First-principles data

We ran PBE on InGaN<sub>2</sub>(0 1 0) (Cm) (8.5 Å thick film) and found that its electron affinity (EA) is 4.8 eV.

When LuInTa<sub>2</sub>O<sub>8</sub> (P2) is calculated with SevenNet-l3i5 (machine-learned potential), the E<sub>f</sub> is -2.8 eV/atom.